Q: What does DFT-r2SCAN give for ZnNb2Hf (P4/mmm) (remark: elastically unstable)?
A: The elastic constant C11 is 151 GPa, the elastic constant C12 is 184 GPa, the elastic constant C13 is 104 GPa, the elastic constant C33 is 203 GPa, the elastic constant C44 is 72.7 GPa and the elastic constant C66 is 109 GPa.

Q: What does r²SCAN shifted to the HSE06 gap give for VNbCaO6 (P-31c)?
A: The E_onset (direct absorption, α = 1/μm) is 3.68 eV, the calculated onset–gap separation (E_onset − E_gap) is 0.10 eV, the E_onset (direct absorption, α = 10/μm) is 3.73 eV, the optical absorption coefficient for vertical transitions at a wavelength of 589 nm is 0.00 per μm and the limiting efficiency of a 0.5-micrometre-thick solar cell based on the direct absorption spectrum is 0.6 %.